First-principles data

r2SCAN meta-GGA run on NiFe2VO6 (space group P21) finished: volumetric mass density = 5.35 g/cm^3, formation energy ΔEcp relative to the most competing phases = 59 meV atom⁻¹, atomization energy per atom = 5.41 eV/atom
HSE06 hybrid DFT run on TlBiF₄ (space group P4/mmm) finished: computed VBM–CBM gap = 4.6 eV
the Bethe-Salpeter equation (on r2SCAN's bands) run on scheelite-type BaWO4 (space group I41/a), gap: HSE06 finished: S1 exciton binding energy (BSE) = 2.201 eV, first bright exciton energy above S1 = 371 meV, first bright exciton's total oscillator strength = 0.47 per nm³, oscillator strength f of the lowest-energy bright exciton, maximized over light polarization = 1.4 per nm³, exciton singlet–triplet splitting = 302.6 meV
r2SCAN meta-GGA run on NaB₂H₇ (space group Pnn2) finished: volumetric mass density = 0.97 g/cm^3, formation energy ΔEcp relative to the most competing phases = 52 meV atom⁻¹, atomization energy per atom = 3.21 eV/atom
DFT (PBE) run on ScZrZn₂ (space group Fm-3m) finished: volume = 19 Å³/atom
a test of r2SCAN+U's magnetic order (no splitting calculated) run on Li2CrF6 (space group P42/mnm) finished: mean AM spin splitting at the HSE06 level = 0.000 eV
r2SCAN+D4 run on SiI₃ (space group R-3) finished: formation enthalpy = -0.4 eV/atom
HSE06 hybrid DFT run on BaCoN (space group P4/mmm) finished: computed VBM–CBM gap = 0.5 eV